DFT results

Within r2SCAN+rVV10, triclinic C5H7N3OS (No. 2) is found to have an energy separation between the two highest valence bands of 0.00 eV. Within DFT-r2SCAN, orthorhombic Ca2AgSbS4 (No. 42) is found to have an energy separation between the two highest valence bands of 0.50 eV. Within DFT-r2SCAN, Sr2ZrF8 (C2/m) is found to have an energy separation between the two highest valence bands of 0.00 eV. Within DFT-r2SCAN, monoclinic CsRb3Tl2F6 (No. 12) is found to have an energy separation between the two highest valence bands of 0.00 eV. Cs3Ca2MgCl9 (P-3m1) was studied in r2SCAN+rVV10, where its energy separation between the two highest valence bands equals 0.00 eV. Within DFT-r2SCAN, monoclinic BaGe2F6 (No. 15) is found to have an energy separation between the two highest valence bands of 0.13 eV. Within DFT-r2SCAN, monoclinic FeGeS (No. 14) is found to have an energy separation between the two highest valence bands of 0.00 eV. trigonal Ba3Ga2HfO8 (No. 164) was studied in DFT-r2SCAN, where its energy separation between the two highest valence bands equals 0.00 eV. Nd2HfS5 (Pnma) was studied in DFT-r2SCAN, where its energy separation between the two highest valence bands equals 0.22 eV. C13H21NO3 (P21) was studied in r2SCAN+rVV10, where its energy separation between the two highest valence bands equals 0.05 eV. Within DFT-r2SCAN, trigonal SrPbTeO6 (No. 163) is found to have an energy separation between the two highest valence bands of 0.00 eV. BaCd2O3 (Pmmn) was studied in DFT-r2SCAN, where its energy separation between the two highest valence bands equals 0.00 eV. Within r2SCAN+rVV10, tetragonal CsNaTe (No. 129) is found to have an energy separation between the two highest valence bands of 0.00 eV. Within DFT-r2SCAN, monoclinic lanthanum indium oxide (LaInO3) (No. 11) is found to have an energy separation between the two highest valence bands of 0.00 eV. monoclinic TlVO2(SO4)·3H2O (No. 4) was studied in DFT-r2SCAN, where its energy separation between the two highest valence bands equals 0.00 eV. rhombohedral ScAlCO (No. 166) was studied in DFT-r2SCAN, where its energy separation between the two highest valence bands equals 0.00 eV. Within r2SCAN+rVV10, monoclinic Nb4OTe9I4 (No. 15) is found to have an energy separation between the two highest valence bands of 0.01 eV. monoclinic Rb3PrPm2Te6 (No. 12) was studied in r2SCAN+rVV10, where its energy separation between the two highest valence bands equals 0.00 eV. Within r2SCAN+rVV10, Cs3RbNa2Bi2 (P3m1) is found to have an energy separation between the two highest valence bands of 0.00 eV. Within DFT-r2SCAN, rhombohedral Ga2(TeO3)3·3H2O (No. 161) is found to have an energy separation between the two highest valence bands of 0.00 eV. monoclinic Cs2RbTlF4 (No. 10) was studied in DFT-r2SCAN, where its energy separation between the two highest valence bands equals 1.11 eV. Within DFT-r2SCAN, orthorhombic CaYAgS3 (No. 63) is found to have an energy separation between the two highest valence bands of 0.06 eV. monoclinic LaAu(CO3)2 (No. 15) was studied in DFT-r2SCAN, where its energy separation between the two highest valence bands equals 0.00 eV. Within DFT-r2SCAN, rhombohedral RaSn(BO3)2 (No. 148) is found to have an energy separation between the two highest valence bands of 0.10 eV.